Relaxed structures from a DFT study of the reaction CH3CCCCH2* → CH3CC* + CH2C* on Al/Rh-terminated RhAl(110) precovered with 4.9 AlCl per nm²

They can include metastable forms and reference structures, such as a clean host or a free molecule. Learned potentials proposed many of the starting structures, and made any amorphous part.

A slab (Al37Cl5Rh32), relaxed in rev-vdW-DF2 with the first 32 atoms held:
74
Lattice="10.3569 0 0 -3.4523 9.7646 0 0 0 25" pbc="T T F"
Rh 0.863 1.221 6
Al 3.452 1.221 6
Rh 6.042 1.221 6
Al 8.631 1.221 6
Al 0 3.662 6
Rh 2.589 3.662 6
Al 5.178 3.662 6
Rh 7.768 3.662 6
Rh -0.863 6.103 6
Al 1.726 6.103 6
Rh 4.315 6.103 6
Al 6.905 6.103 6
Al -1.726 8.544 6
Rh 0.863 8.544 6
Al 3.452 8.544 6
Rh 6.042 8.544 6
Al 0 0 8.114
Rh 2.589 0 8.114
Al 5.178 0 8.114
Rh 7.768 0 8.114
Rh -0.863 2.441 8.114
Al 1.726 2.441 8.114
Rh 4.315 2.441 8.114
Al 6.905 2.441 8.114
Al -1.726 4.882 8.114
Rh 0.863 4.882 8.114
Al 3.452 4.882 8.114
Rh 6.042 4.882 8.114
Rh -2.589 7.324 8.114
Al 0 7.324 8.114
Rh 2.589 7.324 8.114
Al 5.179 7.324 8.114
Rh 0.842 1.214 10.187
Al 3.452 1.22 10.203
Rh 6.062 1.227 10.187
Al 8.631 1.221 10.23
Rh 7.814 3.633 10.23
Al 0.002 3.663 10.236
Rh 2.567 3.702 10.212
Al 5.194 3.693 10.227
Rh -0.815 6.064 10.24
Rh 4.267 6.142 10.24
Al 6.905 6.103 10.244
Al -1.741 8.513 10.227
Rh 0.886 8.504 10.212
Al 3.45 8.543 10.236
Rh 5.995 8.573 10.23
Al 1.726 6.103 10.28
Al 5.148 0.033 12.218
Al 1.756 2.408 12.218
Rh 6.044 4.886 12.249
Rh 7.766 7.32 12.249
Rh 2.615 0.018 12.275
Rh 4.289 2.423 12.275
Rh 7.726 0.049 12.411
Rh -0.822 2.392 12.412
Al 6.818 2.503 12.409
Al 3.529 4.829 12.415
Al 8.562 4.912 12.443
Al 5.247 7.294 12.443
Al -0.077 7.377 12.415
Al -3.365 9.703 12.409
Rh 0.843 4.866 12.537
Rh 2.61 7.34 12.537
Al 3.452 1.22 14.229
Al 8.631 1.22 14.365
Al 0.245 3.38 14.405
Al 1.728 6.103 14.41
Al 3.207 8.827 14.405
Cl 4.935 0.177 15.736
Cl 1.971 2.259 15.736
Cl 9.033 2.881 16.061
Cl 4.777 9.326 16.06
Cl 1.741 6.092 16.541
